Computed values

With PBEsol+DMFT, we obtain for tetragonal Cu2STe (space group P-4m2) a maximum long-time d-shell magnetic moment in the paramagnetic phase of 0.013 μB, a largest instantaneous d-electron local moment of 0.424 μB and a QP mass enhancement of 1.010.
With r2SCAN, we obtain for rhombohedral Mg2Zn3S3Te2 (space group R3m) a lowest optical phonon frequency at Γ (imaginary shown as negative) of 30.95 cm^-1, a lattice thermal conductivity (κxx + κyy + κzz)/3 at 300 K of 6.050 W m⁻¹ K⁻¹, a phonon thermal conductivity perpendicular to the c-axis at 300 K of 7.208 W m⁻¹ K⁻¹ and a mean phonon thermal conductivity κph at 300 K, excluding phonon-isotope scattering of 6.274 W m⁻¹ K⁻¹.
With r²SCAN-L, we obtain for cubic Ir2CuAl (space group Fm-3m) a formation energy of -0.40 eV/atom.
Calculations on cubic HfNbCr4 (space group F-43m) with r2SCAN (remark: without LO-TO splitting) yield a highest-frequency Γ mode without LO–TO splitting of 388 cm^-1.